a-InGaZnO₄ at a low density of 4.75 g/cm³, O atom (neighbours Ga at 1.86 Å (which has 4 O), Ga at 1.87 Å (4 O), In at 2.17 Å (5 O); 2.55 Å from the defect) at an O vacancy (charge +2; the missing O was bonded to 3 In and 1 Ga; nearest metals In at 2.0 Å, In at 2.2 Å, Ga at 2.4 Å, In at 2.8 Å and Zn at 3.6 Å), 1 eV broadening, energy scale calibrated to ZnO's measured peak by r²SCAN with half a core hole (remark: not checked against measurements; a learned potential made the glass; includes a lasting rearrangement of the glass) -> O K-edge absorption cross section at the 1st of 3 peaks 1.20 Mb, O K-edge XANES peak height (absolute cross section, 2nd of 3 peaks) 1.07 Mb, O K-edge XAS peak height (absolute cross section, 3rd of 3 peaks) 0.54 Mb